Relaxed structures from a DFT study of a Si vacancy near the interface of pseudomorphic Si on Si0.75Ge0.25(001)

They can include metastable forms and reference structures, such as a clean host or a free molecule. Learned potentials proposed many of the starting structures, and made any amorphous part.

A periodic cell (Ge30Si209, charge -1, net moment 1 μB), relaxed in r2SCAN:
239
Lattice="12.287 0 0 0 12.287 0 0 0 32.6992" pbc="T T T"
Si 7.984 0.611 0.686
Si 11.667 1.879 0.69
Si 3.064 3.069 0.708
Si 6.739 4.335 0.688
Ge 10.436 5.534 0.712
Si 1.844 6.755 0.706
Si 5.519 8.008 0.703
Ge 9.203 9.227 0.712
Ge 0.632 10.414 0.688
Si 4.307 11.68 0.711
Si 6.157 6.172 2.049
Ge 0.006 0.032 2.081
Si 3.688 1.233 2.073
Ge 7.371 2.471 2.076
Si 11.063 3.673 2.099
Si 2.425 4.902 2.055
Si 9.833 7.382 2.114
Si 1.235 8.565 2.102
Si 4.897 9.835 2.081
Si 8.544 11.084 2.083
Si 0.602 4.318 3.447
Ge 4.284 5.55 3.429
Si 7.978 6.775 3.43
Si 1.875 0.618 3.454
Si 5.514 1.816 3.451
Si 9.24 3.061 3.466
Si 11.68 7.971 3.465
Si 3.063 9.222 3.455
Si 6.726 10.449 3.455
Ge 10.396 11.678 3.486
Si 6.135 0.004 4.826
Ge 1.213 2.458 4.85
Ge 8.601 4.923 4.842
Si 12.281 6.135 4.841
Si 3.636 7.386 4.828
Si 7.35 8.592 4.782
Si 11.062 9.801 4.814
Si 2.479 11.076 4.807
Si 9.8 1.256 4.878
Ge 4.907 3.659 4.864
Si 7.951 0.645 6.207
Si 11.634 1.841 6.246
Si 6.76 4.287 6.25
Si 10.469 5.514 6.234
Si 1.829 6.74 6.206
Ge 5.517 7.947 6.195
Ge 9.207 9.165 6.186
Ge 0.615 10.46 6.199
Si 4.291 11.717 6.18
Si 3.048 3.073 6.262
Si 12.274 0.024 7.612
Si 3.674 1.229 7.592
Si 7.362 2.457 7.605
Si 11.053 3.679 7.613
Si 2.437 4.913 7.601
Si 6.117 6.093 7.615
Si 9.798 7.314 7.596
Si 1.206 8.573 7.555
Ge 4.912 9.87 7.577
Ge 8.602 11.076 7.595
Si 7.962 6.707 8.948
Si 1.835 0.624 8.957
Si 5.509 1.86 8.95
Si 9.21 3.051 8.972
Si 0.609 4.293 8.978
Si 4.276 5.47 8.978
Ge 11.651 7.983 8.971
Ge 3.017 9.22 8.97
Si 6.753 10.446 8.976
Si 10.463 11.677 8.992
Ge 6.145 0.02 10.347
Si 9.819 1.212 10.339
Si 1.246 2.454 10.33
Si 8.562 4.886 10.316
Si 0.013 6.125 10.346
Ge 7.365 8.579 10.347
Si 2.377 11.077 10.339
Si 4.875 3.638 10.371
Ge 3.67 7.326 10.373
Si 11.046 9.847 10.374
Si 8.007 0.624 11.734
Ge 11.696 1.786 11.725
Si 6.737 4.279 11.688
Ge 10.409 5.571 11.701
Si 9.212 9.243 11.735
Si 0.599 10.424 11.739
Ge 4.227 11.672 11.731
Si 3.035 3.009 11.765
Si 1.806 6.726 11.755
Si 5.521 7.943 11.752
Si 7.361 2.464 13.058
Ge 11.044 3.686 13.113
Si 2.456 4.884 13.085
Si 6.156 6.106 13.075
Si 9.81 7.432 13.111
Si 1.232 8.591 13.095
Ge 4.885 9.796 13.143
Si 8.591 11.07 13.095
Si 3.561 1.15 13.198
Si 12.275 12.211 13.156
Si 4.32 5.486 14.421
Si 7.977 6.773 14.439
Ge 5.498 1.814 14.452
Si 9.15 3.104 14.452
Si 0.642 4.28 14.451
Ge 11.652 8.118 14.525
Si 3.018 9.166 14.535
Si 6.77 10.447 14.465
Si 10.417 11.635 14.481
Si 1.764 0.385 14.649
Ge 9.784 1.246 15.808
Ge 1.207 2.405 15.842
Si 4.915 3.693 15.824
Si 8.591 4.946 15.806
Ge 0.03 6.147 15.824
Si 3.728 7.309 15.78
Si 7.383 8.611 15.801
Si 6.107 12.242 15.835
Si 11.155 10.005 16.009
Si 2.295 10.747 16.165
Si 5.543 7.995 17.146
Si 9.222 9.266 17.131
Si 7.928 0.605 17.192
Si 11.626 1.848 17.232
Si 3.093 3.071 17.181
Si 6.759 4.32 17.16
Si 10.425 5.551 17.172
Si 1.915 6.781 17.169
Si 4.262 11.619 17.189
Si 1.408 8.858 18.183
Si 12.263 12.158 18.313
Si 3.676 1.211 18.517
Si 7.357 2.474 18.516
Si 11.037 3.722 18.523
Si 2.482 4.926 18.52
Si 6.17 6.169 18.508
Si 9.861 7.439 18.479
Si 4.976 9.832 18.538
Si 8.603 11.071 18.527
Si 11.795 8.158 19.653
Si 1.763 0.592 19.762
Si 0.618 4.337 19.846
Si 8.024 6.798 19.848
Si 3.091 9.25 19.81
Si 10.48 11.72 19.804
Si 5.517 1.854 19.863
Si 9.204 3.096 19.867
Si 4.324 5.551 19.862
Si 6.79 10.461 19.887
Si 0.044 6.265 21.095
Si 11.091 9.873 21.141
Si 6.15 0.021 21.217
Si 9.837 1.245 21.19
Si 1.224 2.455 21.16
Si 4.922 3.705 21.212
Si 8.61 4.952 21.202
Si 3.691 7.406 21.183
Si 7.396 8.618 21.22
Si 2.457 11.092 21.162
Si 11.679 1.871 22.536
Si 3.06 3.087 22.534
Si 10.486 5.603 22.491
Si 1.849 6.797 22.53
Si 5.534 8.015 22.547
Si 9.26 9.239 22.53
Si 0.626 10.473 22.527
Si 4.289 11.699 22.541
Si 8 0.638 22.554
Si 6.768 4.329 22.558
Si 0.008 0.026 23.891
Si 3.686 1.254 23.898
Si 7.384 2.482 23.904
Si 11.08 3.74 23.863
Si 2.452 4.94 23.882
Si 6.143 6.17 23.904
Si 9.851 7.401 23.892
Si 1.235 8.634 23.892
Si 4.916 9.858 23.896
Si 8.622 11.077 23.893
Si 9.236 3.112 25.235
Si 0.619 4.33 25.248
Si 4.295 5.55 25.246
Si 7.999 6.783 25.244
Si 6.769 10.464 25.243
Si 1.845 0.639 25.253
Si 5.533 1.866 25.25
Si 11.685 8.012 25.255
Si 3.075 9.24 25.252
Si 10.457 11.698 25.253
Si 6.149 0.02 26.602
Si 9.842 1.262 26.599
Si 1.231 2.484 26.606
Si 4.913 3.707 26.603
Si 8.605 4.937 26.603
Si 0.004 6.167 26.611
Si 3.685 7.393 26.603
Si 7.38 8.621 26.602
Si 11.065 9.853 26.61
Si 2.461 11.082 26.608
Si 7.992 0.64 27.953
Si 11.679 1.868 27.967
Si 3.075 3.093 27.963
Si 6.758 4.318 27.958
Si 10.445 5.546 27.963
Si 1.848 6.778 27.965
Si 5.534 8.001 27.953
Si 9.219 9.237 27.962
Si 0.621 10.464 27.965
Si 4.306 11.692 27.962
Si 0.006 0.02 29.319
Si 3.688 1.248 29.32
Si 7.367 2.473 29.318
Si 11.058 3.705 29.328
Si 2.46 4.934 29.32
Si 6.137 6.157 29.314
Si 9.825 7.387 29.316
Si 1.233 8.62 29.321
Si 4.92 9.841 29.309
Si 8.603 11.083 29.316
Si 1.847 0.629 30.679
Si 5.526 1.858 30.684
Si 9.208 3.082 30.677
Si 0.621 4.318 30.678
Si 4.298 5.544 30.683
Si 7.976 6.772 30.668
Si 11.671 7.996 30.665
Si 3.084 9.224 30.674
Si 6.756 10.461 30.669
Si 10.448 11.694 30.671
Si 6.141 0.008 32.038
Si 9.829 1.241 32.04
Si 1.228 2.471 32.036
Si 4.901 3.699 32.044
Si 8.571 4.923 32.019
Si 0.016 6.166 32.028
Si 3.683 7.384 32.047
Si 7.341 8.607 32.021
Si 11.052 9.838 32.003
Si 2.494 11.073 32.021

A periodic cell (Ge30Si209, charge -1, net moment 1 μB), relaxed in r2SCAN:
239
Lattice="12.287 0 0 0 12.287 0 0 0 32.6992" pbc="T T T"
Si 7.984 0.601 0.685
Si 11.666 1.869 0.69
Si 3.063 3.059 0.709
Si 6.739 4.325 0.687
Ge 10.434 5.524 0.711
Si 1.842 6.745 0.706
Si 5.517 7.996 0.704
Ge 9.199 9.216 0.709
Ge 0.629 10.403 0.689
Si 4.306 11.67 0.714
Si 6.163 6.167 2.05
Ge 0.012 0.026 2.082
Si 3.693 1.228 2.075
Ge 7.377 2.466 2.076
Si 11.069 3.668 2.098
Si 2.429 4.897 2.055
Si 9.84 7.377 2.112
Si 1.241 8.56 2.102
Si 4.903 9.829 2.082
Si 8.55 11.079 2.081
Si 0.607 4.32 3.446
Ge 4.289 5.553 3.428
Si 7.985 6.78 3.429
Si 1.88 0.62 3.456
Si 5.521 1.819 3.451
Si 9.246 3.063 3.465
Si 11.687 7.974 3.464
Si 3.068 9.226 3.455
Si 6.733 10.454 3.453
Ge 10.401 11.681 3.486
Si 6.148 0.011 4.827
Ge 8.615 4.931 4.838
Si 0.007 6.143 4.839
Si 3.651 7.395 4.826
Si 7.369 8.606 4.78
Si 11.077 9.809 4.815
Si 2.493 11.084 4.81
Si 9.812 1.264 4.878
Ge 1.223 2.465 4.851
Ge 4.919 3.667 4.861
Si 7.963 0.661 6.208
Si 11.643 1.857 6.249
Si 6.773 4.304 6.244
Si 10.481 5.53 6.231
Si 1.843 6.757 6.202
Ge 5.535 7.969 6.188
Ge 9.225 9.184 6.191
Ge 0.628 10.477 6.203
Si 4.304 11.734 6.184
Si 3.061 3.089 6.26
Si 0.006 0.047 7.618
Si 3.693 1.252 7.595
Si 7.376 2.479 7.601
Si 11.065 3.702 7.613
Si 2.458 4.936 7.593
Si 6.145 6.122 7.603
Si 9.82 7.333 7.595
Si 1.228 8.592 7.555
Ge 4.936 9.889 7.578
Ge 8.628 11.102 7.602
Si 7.987 6.73 8.948
Si 1.854 0.657 8.963
Si 5.527 1.891 8.952
Si 9.218 3.083 8.971
Si 0.628 4.325 8.968
Si 4.305 5.512 8.956
Ge 11.672 8.008 8.97
Ge 3.04 9.246 8.968
Si 6.782 10.469 8.977
Si 10.487 11.716 9.007
Ge 6.178 0.048 10.339
Si 1.272 2.502 10.329
Si 8.578 4.913 10.328
Si 0.041 6.154 10.345
Ge 7.396 8.601 10.349
Si 2.406 11.108 10.335
Si 9.846 1.267 10.352
Si 4.91 3.7 10.35
Ge 3.699 7.354 10.369
Si 11.069 9.875 10.374
Si 8.034 0.66 11.735
Ge 11.722 1.873 11.742
Si 3.072 3.109 11.731
Si 6.75 4.323 11.708
Ge 10.439 5.586 11.697
Si 9.244 9.264 11.741
Si 0.624 10.463 11.73
Ge 4.263 11.708 11.718
Si 1.834 6.765 11.753
Si 5.551 7.971 11.751
Si 3.638 1.267 13.103
Si 7.401 2.504 13.065
Si 2.477 4.949 13.117
Si 6.155 6.147 13.11
Si 9.833 7.428 13.1
Si 1.261 8.629 13.086
Ge 4.914 9.822 13.133
Si 8.619 11.099 13.089
Si 0.018 12.276 13.117
Ge 11.106 3.775 13.188
Ge 5.534 1.863 14.449
Si 8.008 6.779 14.441
Si 1.844 0.582 14.481
Si 9.191 3.134 14.468
Si 4.305 5.562 14.484
Ge 11.691 8.062 14.496
Si 3.046 9.219 14.518
Si 6.8 10.472 14.464
Si 10.455 11.683 14.454
Si 0.702 4.427 14.574
Ge 9.806 1.256 15.817
Ge 1.245 2.473 15.844
Si 4.933 3.732 15.838
Si 8.631 4.967 15.828
Si 7.426 8.621 15.788
Si 6.129 12.272 15.831
Si 3.707 7.399 15.877
Si 11.085 9.917 15.88
Si 2.377 11.026 15.892
Ge 0.152 6.321 16.063
Si 5.603 7.995 17.127
Si 7.947 0.605 17.192
Si 11.654 1.871 17.212
Si 3.116 3.101 17.204
Si 6.786 4.325 17.175
Si 10.455 5.576 17.221
Si 9.231 9.23 17.164
Si 4.274 11.648 17.158
Si 0.596 10.33 17.34
Si 2.066 7.058 17.572
Si 3.683 1.214 18.52
Si 7.366 2.462 18.524
Si 11.052 3.713 18.543
Si 6.15 6.15 18.524
Si 4.89 9.779 18.483
Si 8.571 11.046 18.523
Si 12.251 12.277 18.491
Si 2.497 4.942 18.567
Si 9.832 7.412 18.554
Si 2.933 8.891 19.509
Si 11.757 8.072 19.728
Si 1.816 0.566 19.837
Si 5.529 1.81 19.869
Si 9.209 3.067 19.877
Si 0.626 4.307 19.877
Si 4.347 5.466 19.908
Si 7.984 6.759 19.873
Si 6.723 10.406 19.859
Si 10.422 11.666 19.868
Si 2.381 10.852 20.999
Si 12.276 6.204 21.146
Si 9.805 1.212 21.217
Si 1.221 2.424 21.201
Si 4.936 3.63 21.242
Si 8.597 4.912 21.22
Si 3.667 7.333 21.161
Si 7.349 8.583 21.222
Si 11.031 9.788 21.173
Si 6.119 12.241 21.205
Si 4.22 11.56 22.444
Si 10.46 5.534 22.535
Si 1.829 6.736 22.53
Si 5.495 7.967 22.541
Si 0.596 10.399 22.501
Si 7.961 0.584 22.564
Si 11.661 1.823 22.556
Si 3.058 3.037 22.557
Si 6.766 4.274 22.581
Si 9.201 9.2 22.554
Si 3.649 1.145 23.847
Si 7.364 2.425 23.921
Si 11.051 3.678 23.897
Si 2.439 4.894 23.895
Si 6.12 6.126 23.902
Si 9.819 7.356 23.902
Si 1.216 8.578 23.887
Si 4.884 9.804 23.888
Si 8.586 11.035 23.913
Si -0.001 12.249 23.878
Si 1.826 0.584 25.246
Si 5.495 1.789 25.225
Si 6.731 10.424 25.249
Si 10.443 11.648 25.249
Si 9.213 3.05 25.26
Si 0.603 4.283 25.257
Si 4.279 5.506 25.253
Si 7.972 6.74 25.251
Si 11.664 7.969 25.253
Si 3.05 9.195 25.251
Si 9.832 1.207 26.611
Si 1.22 2.436 26.603
Si 4.891 3.646 26.586
Si 8.585 4.894 26.607
Si 12.275 6.128 26.612
Si 3.67 7.354 26.605
Si 7.357 8.583 26.604
Si 11.051 9.811 26.611
Si 2.445 11.038 26.61
Si 6.125 12.263 26.609
Si 7.975 0.597 27.956
Si 11.67 1.829 27.969
Si 3.061 3.054 27.962
Si 6.736 4.27 27.95
Si 10.428 5.512 27.963
Si 1.832 6.745 27.966
Si 5.515 7.966 27.957
Si 9.202 9.203 27.961
Si 0.606 10.43 27.968
Si 4.285 11.656 27.968
Si 3.678 1.218 29.325
Si 7.36 2.438 29.317
Si 11.051 3.674 29.326
Si 2.451 4.903 29.317
Si 6.123 6.119 29.308
Si 9.814 7.357 29.314
Si 1.224 8.59 29.323
Si 4.909 9.81 29.314
Si 8.592 11.048 29.32
Si -0.001 12.275 29.323
Si 1.839 0.606 30.684
Si 5.519 1.834 30.686
Si 9.201 3.058 30.675
Si 0.613 4.295 30.677
Si 4.287 5.52 30.682
Si 7.964 6.745 30.663
Si 11.661 7.973 30.664
Si 3.074 9.201 30.677
Si 6.746 10.435 30.673
Si 10.439 11.671 30.671
Si 9.828 1.223 32.04
Si 1.227 2.454 32.038
Si 4.899 3.68 32.044
Si 8.569 4.904 32.017
Si 0.014 6.147 32.027
Si 3.68 7.364 32.048
Si 7.337 8.584 32.02
Si 11.049 9.819 32.003
Si 2.492 11.055 32.025
Si 6.139 12.276 32.039

A periodic cell (Ge30Si209), relaxed in r2SCAN:
239
Lattice="12.287 0 0 0 12.287 0 0 0 32.6992" pbc="T T T"
Si 7.984 0.609 0.685
Si 11.667 1.878 0.69
Si 3.065 3.068 0.709
Si 6.74 4.333 0.688
Ge 10.436 5.533 0.712
Si 1.845 6.755 0.706
Si 5.52 8.008 0.704
Ge 9.202 9.226 0.711
Ge 0.632 10.413 0.688
Si 4.307 11.68 0.712
Si 6.161 6.173 2.049
Ge 0.011 0.034 2.081
Si 3.693 1.235 2.074
Ge 7.375 2.473 2.076
Si 11.067 3.675 2.099
Si 2.429 4.904 2.055
Si 9.837 7.384 2.112
Si 1.24 8.567 2.101
Si 4.903 9.838 2.082
Si 8.549 11.086 2.083
Si 0.607 4.323 3.446
Ge 4.288 5.555 3.429
Si 7.982 6.781 3.429
Si 1.88 0.624 3.455
Si 5.519 1.823 3.453
Si 9.244 3.067 3.466
Si 11.685 7.977 3.463
Si 3.068 9.228 3.455
Si 6.732 10.458 3.456
Ge 10.4 11.685 3.485
Si 6.146 0.016 4.83
Ge 8.609 4.932 4.841
Si 0.002 6.142 4.838
Si 3.645 7.394 4.827
Si 7.359 8.601 4.781
Si 11.072 9.809 4.81
Si 2.49 11.084 4.807
Si 9.809 1.266 4.878
Ge 1.222 2.467 4.85
Ge 4.915 3.669 4.864
Si 7.963 0.664 6.211
Si 11.642 1.854 6.247
Si 10.478 5.526 6.231
Si 1.836 6.752 6.202
Ge 5.527 7.96 6.193
Ge 9.218 9.178 6.182
Ge 0.624 10.472 6.196
Si 4.301 11.729 6.182
Si 3.057 3.086 6.263
Si 6.768 4.302 6.251
Si -0.001 0.038 7.609
Si 3.689 1.244 7.592
Si 7.379 2.481 7.612
Si 11.064 3.696 7.613
Si 2.446 4.93 7.598
Si 6.129 6.111 7.616
Si 9.813 7.329 7.59
Si 1.218 8.587 7.551
Ge 4.926 9.883 7.577
Ge 8.617 11.09 7.591
Si 7.981 6.724 8.945
Si 1.847 0.642 8.954
Si 5.525 1.879 8.951
Si 9.227 3.084 8.984
Si 0.618 4.315 8.977
Si 4.283 5.494 8.973
Ge 11.663 8.002 8.966
Ge 3.029 9.237 8.965
Si 6.773 10.461 8.974
Si 10.475 11.695 8.988
Ge 6.168 0.035 10.342
Si 9.832 1.233 10.334
Si 1.261 2.477 10.322
Si 8.587 4.926 10.337
Si 0.028 6.152 10.348
Ge 7.391 8.595 10.343
Si 2.391 11.095 10.333
Si 4.891 3.667 10.36
Ge 3.679 7.349 10.374
Si 11.062 9.867 10.369
Si 8.027 0.645 11.736
Ge 11.706 1.818 11.714
Si 3.051 3.042 11.75
Si 6.748 4.309 11.683
Ge 10.44 5.628 11.734
Si 5.547 7.954 11.738
Si 9.237 9.267 11.739
Si 0.612 10.448 11.733
Ge 4.247 11.689 11.718
Si 1.814 6.75 11.762
Si 7.365 2.489 13.043
Ge 11.055 3.714 13.111
Si 2.469 4.907 13.084
Si 6.173 6.13 13.078
Si 1.25 8.626 13.101
Ge 4.927 9.812 13.116
Si 8.611 11.086 13.097
Si 0.005 12.245 13.138
Si 3.591 1.184 13.164
Si 9.847 7.503 13.168
Ge 5.511 1.834 14.443
Si 9.142 3.151 14.43
Si 0.649 4.31 14.448
Si 4.332 5.505 14.424
Si 7.994 6.803 14.448
Si 3.07 9.171 14.498
Si 6.793 10.464 14.461
Si 10.432 11.705 14.478
Si 1.795 0.434 14.598
Ge 11.715 8.213 14.619
Ge 9.749 1.298 15.783
Ge 1.213 2.422 15.829
Si 4.916 3.702 15.82
Si 8.587 4.967 15.808
Ge 0.039 6.17 15.842
Si 3.743 7.325 15.786
Si 7.401 8.634 15.804
Si 6.124 12.258 15.818
Si 2.385 10.808 16.042
Si 11.14 10.171 16.123
Si 7.925 0.612 17.191
Si 11.605 1.847 17.182
Si 3.094 3.067 17.176
Si 6.756 4.321 17.159
Si 10.428 5.542 17.172
Si 1.932 6.768 17.182
Si 5.561 7.997 17.154
Si 9.22 9.279 17.185
Si 4.29 11.62 17.17
Si 12.101 12.084 18.228
Si 1.385 8.779 18.269
Si 3.658 1.189 18.494
Si 7.336 2.469 18.515
Si 11.026 3.7 18.525
Si 2.484 4.906 18.526
Si 6.164 6.161 18.513
Si 9.856 7.417 18.497
Si 4.95 9.82 18.534
Si 8.539 11.068 18.552
Si 1.725 0.486 19.674
Si 11.774 8.104 19.698
Si 0.61 4.306 19.839
Si 3.088 9.215 19.831
Si 10.412 11.678 19.828
Si 5.493 1.833 19.86
Si 9.185 3.08 19.865
Si 4.322 5.531 19.867
Si 8.011 6.783 19.857
Si 6.742 10.444 19.907
Si 1.185 2.383 21.104
Si 0.031 6.215 21.121
Si 6.123 0.009 21.225
Si 9.818 1.235 21.195
Si 4.908 3.679 21.211
Si 8.596 4.933 21.207
Si 3.688 7.373 21.198
Si 7.38 8.601 21.228
Si 11.071 9.839 21.159
Si 2.434 11.058 21.156
Si 11.667 1.841 22.532
Si 3.031 3.034 22.499
Si 10.468 5.572 22.506
Si 1.839 6.769 22.537
Si 9.239 9.217 22.544
Si 0.609 10.45 22.534
Si 4.264 11.683 22.541
Si 7.982 0.614 22.556
Si 6.754 4.304 22.56
Si 5.525 7.991 22.559
Si 12.282 0.004 23.895
Si 3.667 1.233 23.898
Si 7.375 2.461 23.907
Si 11.071 3.71 23.868
Si 2.433 4.895 23.865
Si 6.133 6.145 23.909
Si 9.837 7.378 23.9
Si 1.222 8.609 23.896
Si 4.898 9.84 23.896
Si 8.608 11.059 23.9
Si 5.52 1.847 25.247
Si 9.226 3.088 25.239
Si 0.609 4.306 25.249
Si 4.279 5.517 25.236
Si 6.752 10.448 25.245
Si 1.831 0.621 25.258
Si 7.987 6.761 25.251
Si 11.673 7.993 25.259
Si 3.062 9.22 25.254
Si 10.444 11.681 25.258
Si 6.138 0.004 26.603
Si 9.833 1.244 26.606
Si 1.222 2.466 26.611
Si 4.906 3.687 26.604
Si 8.6 4.918 26.607
Si 12.284 6.148 26.611
Si 3.673 7.367 26.595
Si 7.368 8.605 26.602
Si 11.056 9.837 26.613
Si 2.451 11.065 26.61
Si 5.522 7.982 27.948
Si 7.981 0.626 27.956
Si 11.671 1.855 27.971
Si 3.068 3.078 27.965
Si 6.751 4.302 27.958
Si 10.439 5.532 27.965
Si 1.84 6.763 27.965
Si 9.209 9.224 27.963
Si 0.613 10.451 27.968
Si 4.296 11.678 27.963
Si 0.001 0.008 29.322
Si 3.683 1.236 29.323
Si 7.362 2.461 29.32
Si 11.054 3.695 29.331
Si 2.457 4.923 29.321
Si 6.133 6.145 29.314
Si 9.82 7.376 29.315
Si 1.229 8.608 29.321
Si 4.913 9.826 29.306
Si 8.597 11.071 29.317
Si 1.843 0.621 30.681
Si 5.522 1.85 30.686
Si 9.204 3.074 30.678
Si 0.619 4.311 30.68
Si 4.295 5.537 30.683
Si 7.972 6.764 30.667
Si 11.667 7.988 30.665
Si 3.08 9.216 30.674
Si 6.75 10.451 30.668
Si 10.443 11.687 30.671
Si 6.14 0.002 32.037
Si 9.828 1.236 32.041
Si 1.229 2.467 32.038
Si 4.901 3.694 32.045
Si 8.57 4.918 32.019
Si 0.016 6.161 32.029
Si 3.683 7.379 32.048
Si 7.341 8.602 32.021
Si 11.052 9.833 32.003
Si 2.494 11.068 32.022

A periodic cell (Ge30Si209), relaxed in r2SCAN:
239
Lattice="12.287 0 0 0 12.287 0 0 0 32.6992" pbc="T T T"
Si 7.988 0.603 0.691
Si 11.671 1.87 0.696
Si 3.066 3.061 0.714
Si 6.742 4.327 0.694
Ge 10.441 5.526 0.717
Si 1.847 6.747 0.711
Si 5.52 7.999 0.709
Ge 9.206 9.219 0.716
Ge 0.634 10.405 0.693
Si 4.308 11.672 0.718
Si 6.163 6.166 2.05
Ge 0.013 0.025 2.081
Si 3.692 1.227 2.074
Ge 7.378 2.466 2.076
Si 11.071 3.668 2.098
Si 2.43 4.897 2.055
Si 9.842 7.377 2.113
Si 1.242 8.56 2.102
Si 4.902 9.829 2.082
Si 8.553 11.079 2.082
Si 5.52 1.815 3.444
Si 0.609 4.316 3.443
Ge 4.288 5.55 3.423
Si 7.986 6.775 3.422
Si 6.733 10.45 3.446
Si 1.88 0.616 3.452
Si 9.248 3.059 3.459
Si 11.689 7.969 3.461
Si 3.068 9.222 3.452
Ge 10.404 11.675 3.481
Si 6.144 0.005 4.814
Ge 1.222 2.459 4.844
Ge 4.915 3.661 4.85
Ge 8.614 4.925 4.826
Si 0.007 6.135 4.832
Si 3.647 7.389 4.817
Si 7.364 8.598 4.767
Si 11.076 9.801 4.805
Si 2.487 11.078 4.801
Si 9.812 1.257 4.867
Si 7.961 0.648 6.186
Si 11.642 1.844 6.235
Si 3.06 3.08 6.248
Si 6.77 4.295 6.224
Si 10.481 5.517 6.215
Si 1.841 6.747 6.193
Ge 5.532 7.96 6.171
Ge 9.221 9.168 6.17
Ge 0.625 10.465 6.191
Si 4.3 11.726 6.167
Si 1.222 8.58 7.543
Si 12.286 0.032 7.601
Si 3.691 1.24 7.577
Si 7.372 2.465 7.571
Si 11.06 3.686 7.595
Si 2.454 4.924 7.581
Si 6.139 6.11 7.578
Si 9.816 7.317 7.573
Ge 4.927 9.881 7.554
Ge 8.618 11.082 7.569
Si 1.851 0.639 8.937
Si 5.531 1.878 8.924
Si 9.208 3.06 8.941
Si 0.62 4.308 8.947
Si 4.306 5.497 8.935
Si 7.981 6.709 8.917
Ge 11.662 7.991 8.949
Ge 3.037 9.232 8.948
Si 6.772 10.458 8.944
Si 10.47 11.689 8.972
Ge 6.182 0.038 10.311
Si 9.819 1.231 10.311
Si 1.265 2.48 10.298
Si 4.918 3.682 10.322
Si 8.56 4.886 10.291
Si 0.022 6.133 10.322
Ge 3.697 7.338 10.343
Ge 7.384 8.585 10.299
Si 11.053 9.857 10.346
Si 2.407 11.093 10.312
Si 8.025 0.643 11.727
Ge 11.697 1.825 11.674
Si 3.077 3.085 11.685
Si 6.752 4.293 11.693
Ge 10.409 5.556 11.659
Si 1.826 6.738 11.714
Si 5.561 7.946 11.711
Si 9.214 9.251 11.697
Si 0.615 10.445 11.69
Ge 4.273 11.697 11.685
Si 9.764 7.404 13.039
Si 1.25 8.608 13.032
Si 3.653 1.258 13.067
Si 7.391 2.48 13.072
Ge 11.055 3.702 13.104
Si 2.47 4.912 13.064
Si 6.149 6.125 13.082
Ge 4.954 9.811 13.077
Si 8.613 11.073 13.076
Si 0.014 12.257 13.075
Si 1.845 0.593 14.418
Si 0.659 4.302 14.433
Si 4.294 5.536 14.434
Si 7.974 6.769 14.449
Ge 11.637 8.012 14.377
Si 3.076 9.208 14.415
Si 10.462 11.662 14.421
Ge 5.52 1.85 14.459
Si 9.187 3.104 14.472
Si 6.802 10.454 14.472
Ge 9.819 1.215 15.821
Ge 1.242 2.446 15.827
Si 4.91 3.737 15.833
Si 8.607 4.948 15.829
Ge 0.023 6.16 15.813
Si 3.678 7.393 15.786
Si 7.385 8.605 15.83
Si 11.068 9.843 15.804
Si 2.452 11.036 15.769
Si 6.128 12.254 15.842
Si 0.705 10.206 17.11
Si 7.951 0.587 17.201
Si 11.697 1.755 17.214
Si 3.072 3.176 17.201
Si 6.763 4.329 17.178
Si 10.463 5.515 17.197
Si 1.795 7.043 17.159
Si 5.505 8.011 17.163
Si 9.252 9.197 17.177
Si 4.251 11.668 17.169
Si 3.66 1.264 18.517
Si 7.365 2.463 18.523
Si 11.085 3.648 18.535
Si 2.426 5.104 18.513
Si 6.184 6.188 18.527
Si 4.715 9.78 18.546
Si 8.552 11.013 18.535
Si 0.041 12.103 18.501
Si 10.026 7.418 18.557
Si 1.827 0.585 19.865
Si 5.515 1.844 19.871
Si 9.222 3.062 19.874
Si 0.633 4.332 19.873
Si 4.314 5.57 19.877
Si 8.081 6.794 19.864
Si 11.963 8.064 19.927
Si 2.785 9.114 19.918
Si 6.655 10.402 19.865
Si 10.437 11.623 19.868
Si 9.836 1.206 21.209
Si 1.228 2.456 21.202
Si 4.905 3.697 21.212
Si 8.615 4.921 21.216
Si 7.368 8.597 21.223
Si 11.082 9.815 21.249
Si 2.426 11.039 21.241
Si 6.124 12.274 21.215
Si 0.023 6.152 21.258
Si 3.659 7.375 21.255
Si 7.985 0.598 22.559
Si 11.672 1.847 22.566
Si 3.068 3.063 22.568
Si 6.757 4.304 22.561
Si 10.443 5.534 22.585
Si 1.852 6.729 22.629
Si 5.528 7.986 22.583
Si 9.213 9.209 22.58
Si 0.6 10.467 22.622
Si 4.294 11.656 22.577
Si 3.68 1.222 23.923
Si 7.372 2.451 23.909
Si 11.058 3.683 23.928
Si 6.14 6.135 23.928
Si 9.823 7.37 23.936
Si 1.227 8.6 23.944
Si 4.917 9.826 23.935
Si 8.602 11.058 23.929
Si 12.279 0.023 23.953
Si 2.461 4.886 23.956
Si 1.844 0.622 25.291
Si 5.53 1.836 25.269
Si 9.21 3.066 25.274
Si 0.608 4.29 25.293
Si 4.306 5.516 25.29
Si 7.981 6.751 25.285
Si 11.667 7.986 25.289
Si 3.073 9.213 25.288
Si 6.761 10.442 25.285
Si 10.436 11.68 25.292
Si 6.14 0 26.632
Si 9.821 1.232 26.643
Si 1.228 2.457 26.649
Si 4.921 3.674 26.635
Si 8.597 4.905 26.633
Si 12.283 6.14 26.639
Si 3.687 7.367 26.633
Si 7.372 8.597 26.635
Si 11.055 9.832 26.638
Si 2.458 11.06 26.636
Si 7.978 0.614 27.99
Si 11.669 1.843 27.994
Si 3.077 3.072 27.99
Si 6.757 4.291 27.99
Si 10.438 5.521 27.986
Si 1.844 6.757 27.985
Si 5.529 7.981 27.983
Si 9.213 9.215 27.989
Si 0.615 10.445 27.985
Si 4.299 11.674 27.988
Si 3.686 1.23 29.344
Si 7.366 2.452 29.348
Si 11.057 3.686 29.349
Si 2.461 4.918 29.338
Si 6.137 6.138 29.335
Si 9.823 7.366 29.334
Si 1.232 8.602 29.336
Si 4.917 9.825 29.331
Si 8.597 11.059 29.341
Si 0.002 12.286 29.339
Si 1.844 0.614 30.694
Si 5.524 1.843 30.705
Si 9.209 3.066 30.696
Si 0.622 4.303 30.691
Si 4.297 5.531 30.698
Si 7.976 6.757 30.684
Si 11.671 7.98 30.677
Si 3.081 9.21 30.688
Si 6.752 10.444 30.689
Si 10.445 11.678 30.687
Si 1.231 2.46 32.046
Si 8.574 4.911 32.031
Si 0.02 6.153 32.036
Si 7.343 8.593 32.034
Si 11.054 9.824 32.012
Si 2.494 11.061 32.031
Si 9.833 1.227 32.052
Si 4.902 3.688 32.056
Si 3.684 7.373 32.057
Si 6.143 12.282 32.051
